{"formula": "the gas-phase insertion SiH2I2 + SiHCl → SiH2ISiHClI", "xc": "ωB97X-D3(BJ)", "Si-I distance (broken bond, in the product) [Å]": 3.79, "Si-I Mayer bond order (broken bond, in the product)": 0.03, "Si-Si distance (new bond in the product) [Å]": 2.31, "Si-Si Mayer bond order (new bond in the product)": 0.92, "Si-I distance (new bond in the product) [Å]": 2.41, "Si-I Mayer bond order (new bond in the product)": 1.18}